HSE06 with spin–orbit coupling run on rhombohedral Sc₇CoCl₁₂ (R3̄, #148), n-type carriers (remark: The electrons are so heavy that they may hop rather than move in bands, which the calculation assumes) finished: Seebeck coefficient (1e+18 cm⁻³ doping, 900 K) = 326 μV/K, Seebeck coefficient (1e+19 cm⁻³ doping, 900 K) = 314 μV/K, Seebeck coefficient (1e+20 cm⁻³ doping, 900 K) = 102 μV/K, Seebeck coefficient (1e+21 cm⁻³ doping, 900 K) = -188 μV/K
r2SCAN with spin–orbit coupling run on tetragonal MgBa₂F₆ (I4/mmm, #139), n-type carriers finished: Seebeck coefficient (1e+18 cm⁻³ doping, 900 K) = -594 μV/K, Seebeck coefficient (1e+19 cm⁻³ doping, 900 K) = -396 μV/K, Seebeck coefficient (1e+20 cm⁻³ doping, 900 K) = -208 μV/K, Seebeck coefficient (1e+21 cm⁻³ doping, 900 K) = -79 μV/K
HSE06 with spin–orbit coupling run on BiSc3(BO3)4 (R32), holes finished: Seebeck coefficient (1e+18 cm⁻³ doping, 900 K) = 780 μV/K, Seebeck coefficient (1e+19 cm⁻³ doping, 900 K) = 582 μV/K, Seebeck coefficient (1e+20 cm⁻³ doping, 900 K) = 383 μV/K, Seebeck coefficient (1e+21 cm⁻³ doping, 900 K) = 184 μV/K
HSE06 with spin–orbit coupling run on orthorhombic SrO₂ (Pnma, #62), hole carriers finished: Seebeck coefficient (1e+18 cm⁻³ doping, 900 K) = 850 μV/K, Seebeck coefficient (1e+20 cm⁻³ doping, 900 K) = 454 μV/K, Seebeck coefficient (1e+21 cm⁻³ doping, 900 K) = 261 μV/K
r2SCAN with spin–orbit coupling run on monoclinic RhAsS₄ (C2/m, #12), hole carriers (remark: The undoped crystal's own electrons and holes change the coefficient by 10 μV/K or more up to 10¹⁹ per cm³ at 900 K, and the second set's often at heavier doping and lower temperature too. Those values hang on the gap, and on giving electrons and holes the same relaxation time. r2SCAN usually makes a gap too narrow. HSE06 gives these bands a gap of 1.41 eV) finished: Seebeck coefficient (1e+18 cm⁻³ doping, 900 K) = 147 μV/K, Seebeck coefficient (1e+19 cm⁻³ doping, 900 K) = 569 μV/K, Seebeck coefficient (1e+20 cm⁻³ doping, 900 K) = 428 μV/K, Seebeck coefficient (1e+21 cm⁻³ doping, 900 K) = 231 μV/K
r2SCAN with spin–orbit coupling run on rhombohedral SmNa₃Br₆ (R3̄, #148), hole carriers finished: Seebeck coefficient (1e+18 cm⁻³ doping, 900 K) = 786 μV/K, Seebeck coefficient (1e+19 cm⁻³ doping, 900 K) = 588 μV/K, Seebeck coefficient (1e+20 cm⁻³ doping, 900 K) = 390 μV/K, Seebeck coefficient (1e+21 cm⁻³ doping, 900 K) = 194 μV/K
r2SCAN with spin–orbit coupling run on monoclinic InGeO₃ (C2/c, #15), hole carriers finished: Seebeck coefficient (1e+18 cm⁻³ doping, 900 K) = 785 μV/K, Seebeck coefficient (1e+19 cm⁻³ doping, 900 K) = 587 μV/K, Seebeck coefficient (1e+20 cm⁻³ doping, 900 K) = 389 μV/K, Seebeck coefficient (1e+21 cm⁻³ doping, 900 K) = 195 μV/K
r2SCAN with spin–orbit coupling run on tetragonal ReNaO₄ (I4₁/a, #88), n-type carriers finished: Seebeck coefficient (1e+18 cm⁻³ doping, 900 K) = -773 μV/K, Seebeck coefficient (1e+19 cm⁻³ doping, 900 K) = -575 μV/K, Seebeck coefficient (1e+20 cm⁻³ doping, 900 K) = -377 μV/K, Seebeck coefficient (1e+21 cm⁻³ doping, 900 K) = -184 μV/K
r2SCAN with spin–orbit coupling run on hexagonal WO₃ (P6/mmm, #191), n-type carriers (remark: The undoped crystal's own electrons and holes change the coefficient by 10 μV/K or more up to 10¹⁸ per cm³ at 900 K, and the second set's often at heavier doping and lower temperature too. Those values hang on the gap, and on giving electrons and holes the same relaxation time. r2SCAN usually makes a gap too narrow. HSE06 gives these bands a gap of 1.68 eV) finished: Seebeck coefficient (1e+18 cm⁻³ doping, 900 K) = -492 μV/K, Seebeck coefficient (1e+19 cm⁻³ doping, 900 K) = -444 μV/K, Seebeck coefficient (1e+20 cm⁻³ doping, 900 K) = -253 μV/K, Seebeck coefficient (1e+21 cm⁻³ doping, 900 K) = -74 μV/K
r2SCAN with spin–orbit coupling run on monoclinic Cu₂Ba₃Rb₂Sb₂S₁₀ (C2/m, #12), hole carriers (remark: The undoped crystal's own electrons and holes change the coefficient by 10 μV/K or more up to 10¹⁸ per cm³ at 900 K, and the second set's often at heavier doping and lower temperature too. Those values hang on the gap, and on giving electrons and holes the same relaxation time. r2SCAN usually makes a gap too narrow. HSE06 gives these bands a gap of 2.30 eV) finished: Seebeck coefficient (1e+18 cm⁻³ doping, 900 K) = 727 μV/K, Seebeck coefficient (1e+19 cm⁻³ doping, 900 K) = 542 μV/K, Seebeck coefficient (1e+20 cm⁻³ doping, 900 K) = 343 μV/K, Seebeck coefficient (1e+21 cm⁻³ doping, 900 K) = 143 μV/K
r2SCAN with spin–orbit coupling run on α-Sn₂P₂O₇, n-type carriers finished: Seebeck coefficient (1e+18 cm⁻³ doping, 900 K) = -691 μV/K, Seebeck coefficient (1e+19 cm⁻³ doping, 900 K) = -493 μV/K, Seebeck coefficient (1e+20 cm⁻³ doping, 900 K) = -298 μV/K, Seebeck coefficient (1e+21 cm⁻³ doping, 900 K) = -121 μV/K
r2SCAN with spin–orbit coupling run on monoclinic Re₄Si₇ (Cm, #8), hole carriers (remark: The undoped crystal's own electrons and holes change the coefficient by 10 μV/K or more up to 10¹⁹ per cm³ at 300 K, up to 10²⁰ at 600 K and up to 10²⁰ at 900 K, and the second set's often at heavier doping and lower temperature too. Those values, of which some even have their sign reversed, hang on the overlap, and on giving electrons and holes the same relaxation time. HSE06 gives these bands a gap of 0.25 eV) finished: Seebeck coefficient (1e+18 cm⁻³ doping, 900 K) = -11 μV/K, Seebeck coefficient (1e+19 cm⁻³ doping, 900 K) = -6 μV/K, Seebeck coefficient (1e+20 cm⁻³ doping, 900 K) = 38 μV/K, Seebeck coefficient (1e+21 cm⁻³ doping, 900 K) = 53 μV/K